DFT results

[PBEsol] Cs2MgCl4 in I4/mmm: static k value = 6.9